First-principles data

| compound | space group | system | method | result | lab value |
|---|---|---|---|---|---|
| CaPdF4 | I4/mcm | - | r²SCAN | ρ 4.60 g/cc; signed distance to the hull of all other phases (positive above) 11 meV atom⁻¹; cohesive energy per atom 4.42 eV/atom | density 4.58 g/cm³ (KBrF4 type, X-ray) |
| chalcopyrite CuInSe2 | I-42d | - | r2SCAN+rVV10 | ρ 5.77 g/cc; cohesive energy per atom 3.58 eV/atom; total density of states (TDOS) at EF 0.002 per eV per atom | density 5.89 g/cm³ (chalcopyrite), cohesive energy 3.239 eV per atom (mass spectrometry) |
| cubic SnSi53 | F-43m | - | HSE | ρ 2.43 g/cc; signed distance to the hull of all other phases (positive above) 13 meV atom⁻¹ | - |
| CeMnSn | C2/m | - | r²SCAN | ρ 8.16 g/cc; signed distance to the hull of all other phases (positive above) 214 meV atom⁻¹; cohesive energy per atom 3.81 eV/atom; total density of states (TDOS) at EF 0.46 per eV per atom | - |
| rhombohedral Si64O | R-3m | non-spin-polarized | r²SCAN | ρ 2.31 g/cc; cohesive energy per atom 4.68 eV/atom | - |
| Ti2SnO6 | P42/mnm | - | r2SCAN+rVV10 | ρ 5.26 g/cc; signed distance to the hull of all other phases (positive above) 35 meV atom⁻¹; cohesive energy per atom 6.25 eV/atom | - |
| Bi5Al2O12 | C2/m | - | r²SCAN | ρ 8.57 g/cc; signed distance to the hull of all other phases (positive above) 76 meV atom⁻¹; cohesive energy per atom 4.44 eV/atom; total density of states (TDOS) at EF 0.30 per eV per atom | - |
| cubic ordered Ba0.25Sr0.75O | Pm-3m | - | r²SCAN | ρ 5.26 g/cc; signed distance to the hull of all other phases (positive above) 43 meV atom⁻¹; cohesive energy per atom 5.22 eV/atom | - |
| orthorhombic Tl2Cu2SnS4 | Ibam | - | r²SCAN | ρ 6.28 g/cc; signed distance to the hull of all other phases (positive above) 35 meV atom⁻¹; cohesive energy per atom 3.42 eV/atom | - |
| cubic strontium dichloride | - | - | r²SCAN | ρ 3.08 g/cc; cohesive energy per atom 4.32 eV/atom | density 3.052 g/cm³ (fluorite, 300 K, X-ray density), cohesive energy 4.23 eV per atom (heats of formation) |
| orthorhombic BaLaCuS3 | Cmcm | - | r²SCAN | ρ 4.77 g/cc; signed distance to the hull of all other phases (positive above) 9 meV atom⁻¹; cohesive energy per atom 5.11 eV/atom | - |
| triclinic La3Re2O9 | P-1 | - | r2SCAN+rVV10 | ρ 8.04 g/cc; signed distance to the hull of all other phases (positive above) -6 meV atom⁻¹; cohesive energy per atom 6.82 eV/atom | - |
| tetragonal Pd3CuZn4 | P4/mmm | - | r²SCAN | ρ 9.81 g/cc; signed distance to the hull of all other phases (positive above) 20 meV atom⁻¹; cohesive energy per atom 3.21 eV/atom; total density of states (TDOS) at EF 0.28 per eV per atom | - |
| hexagonal Tm3Pd2Hg3 | P-62m | - | r²SCAN | ρ 12.62 g/cc; signed distance to the hull of all other phases (positive above) -26 meV atom⁻¹; total density of states (TDOS) at EF 0.53 per eV per atom | - |
| stannite Cu2ZnGeTe4 | - | - | r2SCAN+rVV10 | ρ 6.01 g/cc; signed distance to the hull of all other phases (positive above) 14 meV atom⁻¹; cohesive energy per atom 3.21 eV/atom | density 6.067 g/cm³ (stannite, 300 K, X-ray) |
| trigonal V24Mo24C24F | P31m | non-spin-polarized | r²SCAN | ρ 7.54 g/cc; cohesive energy per atom 6.24 eV/atom; total density of states (TDOS) at EF 0.492 per eV per atom | - |